PET-OMat-S (machine-learned potential) predicts that PtNi3 (C2/m) (-0.5% uniaxial strain along [001]) has a strain energy of 0.232 meV/atom and a tension-positive uniaxial stress of -1.190 GPa. DFT (LDA) gives CaCu5-type LaNi5 (P = 8 GPa) an electronic density of states near the Fermi level (within about 0.2 eV) of 1.134 states/eV per atom and a maximum local spin moment of 0.000 Bohr magnetons. DFT-PBEsol predicts that Mg3CdZn2Se6 (P3m1, trigonal) has a cell volume per atom of 25.2 Å^3/atom. DFT-PBEsol gives CaAl2HfO6 (Imm2, orthorhombic) (ε_[100] = -1.2%, uniaxial) a first-shell Hf bond distance (max.) of 2.100 angstrom and an average transverse strain of 0.244 %. DFT-r2SCAN gives HfZrTi2O8 (C222, orthorhombic) (biaxially strained by -2% in the (100) plane) a cell volume per atom of 12.6 Å^3/atom. SevenNet-l3i5 (machine-learned potential) gives AgCuMn2As2 (P-4m2, tetragonal) a cell volume per atom of 16.1 Å^3/atom. RPBE predicts that Li2CO3 (C2/m) has an effective mass of electrons of 2.04 m_0. GLLB-SC gives ZrWO5 (Pm, monoclinic) (biaxially strained by +1% in the (001) plane) a computed minimum direct band gap of 2.435 eV. DFT (LDA) gives La2Ni8ZnGa (P-6m2, hexagonal) a cell volume per atom of 13.9 Å^3/atom. DFT-PBE gives RuPdZn2 (Pmm2, orthorhombic) a computed VBM–CBM gap of 0.00 eV. DFT-PBE predicts that YSc2InN4 (P4mm) (-2.25% biaxial strain in the (001) plane) has a computed minimum direct band gap of 0.449 eV. DFT (LDA) predicts that In2AlSb3 (I-4m2, tetragonal) (lattice fixed to that of In2GaSb3) has a computed VBM–CBM gap of 0.33 eV. PBE+D3(BJ) predicts that ScSe (F-43m, cubic) has a computed VBM–CBM gap of 0.00 eV. PW91 predicts that LaAuAl3 (I4mm, tetragonal) has an electronic density of states near the Fermi level (within about 0.2 eV) of 0.258 states/eV per atom. DFT-PBEsol predicts that Fe5Co3Ni2 (Cmmm, orthorhombic) (remark: doubtful: it includes the strain energy of another functional's geometry) has a ΔHf of 0.04 eV atom⁻¹. PBEsol+SOC predicts that rhombohedral Sb (R-3m) (-1% uniaxial strain along [11-20]) (remark: doubtful) has an electronic density of states near the Fermi level (within about 0.2 eV) of 0.090 states/eV per atom.